DFT results

## ivsite (Na₃HS₂O₈)
r²SCAN results
electron occupation of the 1s subshell per hydrogen atom: 0.4
centroid of the occupied H 1s PDOS (E_VBM = 0): -8.78 eV
electron occupation of the 3p subshell per sulfur atom: 1.2
centroid of the occupied S 3p PDOS (E_VBM = 0): -5.98 eV
electron occupation of the 2p subshell per oxygen atom: 4.9
centroid of the occupied O 2p PDOS (E_VBM = 0): -2.79 eV

## BaY(PO4)2 in C2/m
HSE results
calculated electronic band gap: 1.83 eV